DFT results

- film of Ni(111) on Sr-terminated SrHfO3(010): r²SCAN+rVV10 (remark: this method failed a lab check: a work of adhesion's change between two substrates) work of separation 1.27 J m⁻², interfacial work of adhesion (bounded above by 2γ of the metal) 1.27 J m⁻², equilibrium wetting angle θ_eq 119 degrees
- film of Ni(111) on SnO(001): r²SCAN+rVV10 (remark: this method failed its lab check) work of separation 1.81 J m⁻², interfacial work of adhesion (bounded above by 2γ of the metal) 1.81 J m⁻², equilibrium wetting angle θ_eq 106 degrees
- cubic AlAs(110) grown on tetragonal InGaAs2(100) [zincblende (110)], lattice match 3: r²SCAN+rVV10 (remark: this method missed its lab check) VBM of AlAs relative to InGaAs2 -0.71 eV, CBM of AlAs relative to InGaAs2 0.73 eV
- rhombohedral BaTiO3(11-20) with a monoclinic Al2O3(100) overlayer: r²SCAN+rVV10 work of separation 0.99 J m⁻², shortest interatomic distance across the interface 1.86 Å, interface dipole 1.40 eV
- BiITe/MoSe2 van der Waals heterostructure: r²SCAN+rVV10 E_b 14.04 meV Å⁻², vdW gap width 3.608 Å, interface dipole -0.022 eV
- Ge channel with an a-Nb0.6Si0.4O2.3 dielectric: dielectric-dependent PBE0 (remark: a learned potential made the glass; this method failed its lab check) theoretical insulator bandgap E_g 6.138 eV
- P63/mmc InSe(0001) on F-43m AlAs(111)A: r²SCAN+rVV10 work of separation 0.42 J m⁻², shortest interatomic distance across the interface 2.78 Å, interface dipole -0.44 eV
- orthorhombic GeSe(100) with a tetragonal NiF2(101) overlayer: r²SCAN+rVV10 work of separation 0.37 J m⁻², shortest interatomic distance across the interface 2.59 Å, interface dipole 0.28 eV
- TaPd2 on top of SiGe(001): DFT (r2SCAN) interfacial energy σ 0.12 J m⁻²
- IrSn2 on top of AlSb(110): r²SCAN with HSE06 band edges (remark: this method failed its lab check) n-type barrier height 1.08 eV, p-type barrier height 0.49 eV
- cubic YPt3(111) with a hexagonal Zr(0001) overlayer: r²SCAN+rVV10 work of separation 4.31 J m⁻², shortest interatomic distance across the interface 2.63 Å, work function of Zr minus that of YPt3 -0.08 eV
- 4H-SiC channel with an a-La0.6Al0.4O1.5 dielectric: dielectric-dependent PBE0 (remark: a learned potential made the glass) theoretical insulator bandgap E_g 5.968 eV
- tetragonal CuMnAs(001) with a cubic HfB12(100) overlayer: r²SCAN+rVV10 work of separation 3.59 J m⁻², shortest interatomic distance across the interface 2.19 Å, work function of HfB12 minus that of CuMnAs -0.54 eV
- crystalline WC electrode on a-HfSiO4, with 2 O/nm² at the interface: DFT (r2SCAN) (remark: a learned potential made the glass; this method failed its lab check) effective work function 4.929 eV
- AuIn2 on 4H-SiC(000-1): DFT (r2SCAN) interfacial energy σ 1.98 J m⁻²
- P63/mmc Hf(0001) on I4mm BaSrTi2O6(100) [perovskite (110)]: r²SCAN+rVV10 shortest interatomic distance across the interface 2.09 Å, interface dipole 0.85 eV
- WS2/GaS van der Waals heterostructure: r²SCAN+rVV10 with HSE06 band edges CBM of WS2 relative to GaS -0.288 eV
- amorphous Si0.6Mg0.4O1.6 on Si: r²SCAN with hybrid band edges (remark: a learned potential made the glass; this method failed its lab check) conduction band offset (barrier for electrons) 2.216 eV, valence band offset (barrier for holes) 4.671 eV
- WN on top of β-Ga2O3(001): r²SCAN with HSE06 band edges (remark: this method failed its lab check) n-type barrier height 0.57 eV, p-type barrier height 3.62 eV
- film of tetragonal TiH2(101) on cubic BaO(100): r²SCAN+rVV10 with HSE06 band edges (remark: this method failed a lab check: a barrier's change between two metals on one substrate) n-type barrier height 0.14 eV, p-type barrier height 3.08 eV
- NbOs electrode on a-ZrO2: DFT (r2SCAN) (remark: a learned potential made the glass) work function Φ of the detached electrode 3.912 eV, unrelaxed interfacial separation energy per unit area 3.212 J m⁻²
- amorphous Hf0.8Al0.2O1.9 on GaN: r²SCAN with hybrid band edges (remark: a learned potential made the glass) valence band offset (barrier for holes) 1.017 eV
- Bi2Te3 monolayer in contact with W(100): r²SCAN+rVV10 (remark: the sheet didn't stay whole) unrelaxed separation energy per unit area 4.010 J m⁻², height of the monolayer above the substrate surface 1.856 Å, contact work function 4.205 eV, VL shift on addition of the two-dimensional layer 0.234 eV
- MoS2 monolayer in contact with TiSe2: r²SCAN+rVV10 with HSE06 band edges (remark: this method failed a lab check: a barrier's change between two contacts, against spectra) n-type barrier height 1.222 eV, p-type barrier height 0.855 eV